Computed values

At the PET-OMat-S (machine-learned potential) level, Fe$_{3}$Rh$_{2}$PtNi$_{2}$ (Cm) shows a shear modulus (Hill average) of 73.69 GPa, a Young's modulus (Hill average) of 187.6 GPa, a Poisson's ratio (Hill average) of 0.273, a longitudinal speed of sound in a polycrystal of 4.613 km/s, a transverse speed of sound in a polycrystal of 2.579 km/s and an elastic Debye temperature of 364.9 K.
According to PET-OMat-S (machine-learned potential), RuAgP (F$\bar{4}$3m) has a shear modulus (Hill average) of 37.77 GPa, a Young's modulus (Hill average) of 104.6 GPa, an elastic constant C11 of 246.4 GPa, an elastic constant C12 of 104.8 GPa, an elastic constant C44 of 24.10 GPa and a Poisson's ratio (Hill average) of 0.385.
At the Stillinger-Weber (force field) level, Cd2Zn5S7 (R3m) shows a shear modulus (Hill average) of 32.90 GPa, a Young's modulus (Hill average) of 87.00 GPa, an elastic constant C11 of 132.9 GPa, an elastic constant C12 of 56.71 GPa, an elastic constant C13 of 56.14 GPa and an elastic constant C33 of 130.5 GPa.
At the PET-OMat-S (machine-learned potential) level, CdZr$_{2}$Mo (P4/mmm) shows a shear modulus (Hill average) of 27.90 GPa, a Young's modulus (Hill average) of 76.46 GPa, an elastic constant C11 of 178.3 GPa, an elastic constant C12 of 79.93 GPa, an elastic constant C13 of 74.21 GPa and an elastic constant C33 of 105.7 GPa.
At the PET-MAD-S 1.6 (machine-learned potential) level, ordered Hf$_{2}$In$_{0.5}$Ga$_{0.5}$ (Cmmm) shows a shear modulus (Hill average) of 40.90 GPa, a Young's modulus (Hill average) of 109.2 GPa, a Poisson's ratio (Hill average) of 0.335, a longitudinal speed of sound in a polycrystal of 3.713 km/s, a transverse speed of sound in a polycrystal of 1.848 km/s and an elastic Debye temperature of 224.6 K.
According to SevenNet-l3i5 (machine-learned potential), Sr$_{2}$ScNbO$_{6}$ (Fm$\bar{3}$m) has a shear modulus (Hill average) of 83.96 GPa, a Young's modulus (Hill average) of 212.5 GPa, an elastic constant C11 of 290.9 GPa, an elastic constant C12 of 81.35 GPa, an elastic constant C44 of 72.38 GPa and a Poisson's ratio (Hill average) of 0.266.
According to PET-MAD-S 1.6 (machine-learned potential), YPd$_{6}$Sb (P4/mmm) has a shear modulus (Hill average) of 49.42 GPa, a Young's modulus (Hill average) of 131.1 GPa, an elastic constant C11 of 197.4 GPa, an elastic constant C12 of 74.34 GPa, an elastic constant C13 of 100.2 GPa and an elastic constant C33 of 189.3 GPa.
According to MACE-MPA-0 (machine-learned potential), Cs2PtSb2 (Cmcm) has a shear modulus (Hill average) of 7.94 GPa, a Young's modulus (Hill average) of 20.66 GPa, a Poisson's ratio (Hill average) of 0.300, a longitudinal speed of sound in a polycrystal of 2.210 km/s, a transverse speed of sound in a polycrystal of 1.181 km/s and an elastic Debye temperature of 113.8 K.
According to PET-OMAD-S (machine-learned potential), Pt$_{3}$AgZn$_{2}$ (P4/mmm) has a shear modulus (Hill average) of 57.12 GPa, a Young's modulus (Hill average) of 155.0 GPa, an elastic constant C11 of 275.5 GPa, an elastic constant C12 of 113.5 GPa, an elastic constant C13 of 160.2 GPa and an elastic constant C33 of 210.8 GPa.
At the PET-OMAD-S (machine-learned potential) level, PtCuSn$_{6}$ (R$\bar{3}$) shows a shear modulus (Hill average) of 16.41 GPa, a Young's modulus (Hill average) of 45.52 GPa, an elastic constant C11 of 93.84 GPa, an elastic constant C12 of 65.38 GPa, an elastic constant C13 of 54.39 GPa and an elastic constant C33 of 75.70 GPa.
According to PET-OMat-S (machine-learned potential), Li$_{4}$LuSc$_{3}$Te$_{8}$ (C2/m) has a shear modulus (Hill average) of 26.73 GPa, a Young's modulus (Hill average) of 66.14 GPa, a Poisson's ratio (Hill average) of 0.237, a longitudinal speed of sound in a polycrystal of 3.805 km/s, a transverse speed of sound in a polycrystal of 2.233 km/s and an elastic Debye temperature of 247.8 K.
At the PET-OMat-S (machine-learned potential) level, Hf$_{2}$ZrPd$_{4}$Ge$_{2}$Si$_{2}$ (Immm) (in the Hf$_{2}$ZrNi$_{4}$Ge$_{2}$Si$_{2}$ lattice) shows a shear modulus (Hill average) of 107.1 GPa, a Young's modulus (Hill average) of 285.8 GPa, a Poisson's ratio (Hill average) of 0.334, a longitudinal speed of sound in a polycrystal of 6.202 km/s, a transverse speed of sound in a polycrystal of 3.098 km/s and an elastic Debye temperature of 423.9 K.
At the PET-MAD-S 1.6 (machine-learned potential) level, Cd$_{2}$SnS$_{3}$ (P$\bar{3}$m1) shows a shear modulus (Hill average) of 30.06 GPa, a Young's modulus (Hill average) of 78.73 GPa, an elastic constant C11 of 107.2 GPa, an elastic constant C12 of 49.47 GPa, an elastic constant C13 of 49.77 GPa and an elastic constant C33 of 108.1 GPa.
At the SevenNet-l3i5 (machine-learned potential) level, HfTi$_{2}$V$_{2}$N$_{5}$ (R3m) shows a shear modulus (Hill average) of 97.83 GPa, a Young's modulus (Hill average) of 263.3 GPa, an elastic constant C11 of 399.0 GPa, an elastic constant C12 of 216.7 GPa, an elastic constant C13 of 229.7 GPa and an elastic constant C33 of 415.4 GPa.
At the r2SCAN level, TaFe4Au (F-43m) (remark: doubtful) shows a shear modulus (Hill average) of 59.89 GPa, a Young's modulus (Hill average) of 160.1 GPa, an elastic constant C11 of 193.0 GPa, an elastic constant C12 of 148.2 GPa, an elastic constant C44 of 112.8 GPa and a Poisson's ratio (Hill average) of 0.337.
According to PET-OMAD-S+D3(BJ) (machine-learned potential), MgBeSnPbP$_{4}$ (Ama2) has a shear modulus (Hill average) of 26.89 GPa, a Young's modulus (Hill average) of 70.91 GPa, a highest zone-centre vibration of the computed cell of 637.2 cm⁻¹, an energy relative to the I-4 order of 18.33 meV/atom, a Poisson's ratio (Hill average) of 0.319 and a longitudinal speed of sound in a polycrystal of 4.690 km/s.
According to SevenNet-l3i5 (machine-learned potential), Sr$_{2}$PtNiO$_{6}$ (R$\bar{3}$) has a shear modulus (Hill average) of 31.81 GPa, a Young's modulus (Hill average) of 88.31 GPa, an elastic constant C11 of 183.6 GPa, an elastic constant C12 of 132.7 GPa, an elastic constant C13 of 95.76 GPa and an elastic constant C33 of 175.4 GPa.
According to r2SCAN, SrY2S4 (P2/m) has a shear modulus (Hill average) of 33.01 GPa, a Young's modulus (Hill average) of 81.38 GPa, a Poisson's ratio (Hill average) of 0.233, a longitudinal speed of sound in a polycrystal of 5.250 km/s and a transverse speed of sound in a polycrystal of 3.099 km/s.
At the PET-OMAD-S (machine-learned potential) level, CdPb$_{4}$S$_{3}$Se$_{2}$ (I4/mmm) shows a shear modulus (Hill average) of 16.64 GPa, a Young's modulus (Hill average) of 44.65 GPa, an elastic constant C11 of 79.01 GPa, an elastic constant C12 of 49.43 GPa, an elastic constant C13 of 12.75 GPa and an elastic constant C33 of 115.2 GPa.
According to r2SCAN, SrHOI (C2/m) (in the SrHOBr lattice) has a shear modulus (Hill average) of 10.30 GPa, a Young's modulus (Hill average) of 28.78 GPa, a Poisson's ratio (Hill average) of 0.398, a longitudinal speed of sound in a polycrystal of 3.620 km/s and a transverse speed of sound in a polycrystal of 1.492 km/s.
According to SevenNet-0 (machine-learned potential), Ag$_{7}$Ga$_{3}$ (C2/m) has a shear modulus (Hill average) of 7.72 GPa, a Young's modulus (Hill average) of 22.40 GPa, a Poisson's ratio (Hill average) of 0.451, a longitudinal speed of sound in a polycrystal of 3.087 km/s, a transverse speed of sound in a polycrystal of 0.922 km/s and an elastic Debye temperature of 120.2 K.
At the MACE-MPA-0 (machine-learned potential) level, La$_{2}$InTe (Imma) shows a shear modulus (Hill average) of 15.20 GPa, a Young's modulus (Hill average) of 40.46 GPa, a highest zone-centre vibration of the computed cell of 118.5 cm⁻¹, an energy relative to the R-3m order of 8.752 meV/atom, a Poisson's ratio (Hill average) of 0.331 and a longitudinal speed of sound in a polycrystal of 3.128 km/s.
According to SevenNet-l3i5 (machine-learned potential), Sc$_{3}$SnP$_{2}$ (P6$_{3}$/mmc) has a shear modulus (Hill average) of 29.50 GPa, a Young's modulus (Hill average) of 78.81 GPa, an elastic constant C11 of 107.5 GPa, an elastic constant C12 of 65.70 GPa, an elastic constant C13 of 63.54 GPa and an elastic constant C33 of 120.4 GPa.
At the MACE-MPA-0 (machine-learned potential) level, RbV$_{2}$S$_{2}$O (P4/mmm) shows a shear modulus (Hill average) of 20.84 GPa, a Young's modulus (Hill average) of 51.44 GPa, a highest zone-centre vibration of the computed cell of 449.8 cm⁻¹, a Poisson's ratio (Hill average) of 0.234, a longitudinal speed of sound in a polycrystal of 4.037 km/s and a transverse speed of sound in a polycrystal of 2.379 km/s.